Calculated properties

tetragonal Ru3W (100) in I4/mmm, 9.5 Å thick layer; AM05; work function Φ: 4.3 eV
orthorhombic ordered Ge2.5Si1.5C (010) in Imm2, 3.6 Å thick layer; HSE06; work function Φ: 4.3 eV
Zr4GeSi in P4/mcc, (101) surface, 4.1 Å film; r2SCAN; work function Φ: 3.5 eV
Pd2Nb, slab cut parallel to the (110) plane, ~9 Å thick; vdW-DF3-opt1; work function Φ: 4.9 eV
Sr4Cu2Al3 in C2/m, (010) surface, 4.0 Å film; HSE06; work function Φ: 2.4 eV
monoclinic Pd5Ge (110) in C2/m, 4.4 Å thick layer; r2SCAN; work function Φ: 5.0 eV
tetragonal PdPt3Hf2 (110) in P4mm, 4.8 Å thick layer; PBEsol; work function Φ: 4.4 eV
tetragonal AgYLaMg (110) in P4mm, 7.9 Å thick layer; MS-PBEl; work function Φ: 3.2 eV
cubic PbNiTh (110) in F-43m, 11.6 Å thick layer; PBEsol; work function Φ: 3.6 eV
rhombohedral AuBa3 (11-20) in R-3m, 9.2 Å thick layer; r2SCAN+D4+SOC; work function Φ: 2.3 eV
Sc2RhGeSi in C2/m, (001) surface, 8.4 Å film; PBEsol; work function Φ: 3.6 eV
Rh2Cr, slab cut parallel to the (010) plane, ~14 Å thick ({10-10} of the parent hexagonal lattice), outermost Rh replaced by Ir; PBEsol; work function Φ: 5.6 eV
tetragonal Al3Ni2Mn (110) in P4/mmm, 7.9 Å thick layer; optPBE-vdW; work function Φ: 4.8 eV
monoclinic Cu8AuNi2 (001) in C2/m, 5.5 Å thick layer; HSE06; work function Φ: 4.3 eV
Sc4Ru2PdGa in R-3m, (11-20) surface, 11.4 Å film; vdW-DF3-opt1; work function Φ: 4.0 eV
tetragonal PtIrYSi2 (100) in P4/nmm, 10.2 Å thick layer; optB88-vdW; work function Φ: 4.6 eV